At the PBEsol at r2SCAN's lattice level, interstitial fluorine in alpha-quartz SiO2 (P3221) (charge 0, C1 symmetry) shows a d(F–Si) at the defect of 1.683 angstrom.
According to r2SCAN+rVV10, an F atom (bonded to Si of the surface) of reacted BF3 (split into CH3BF2 (with CH3 from the slab, with no bond to the surface) and F (on Si)) on (111)-oriented silicon with its outermost atoms capped 1:1 by CH3 (coverage 0.87 per nm²) (remark: other products may be lower) has a distance from adsorbate F to the bonded surface Si atom of 1.65 angstrom and a height above the topmost non-hydrogen atom of the adsorbate-free surface of -0.3 angstrom.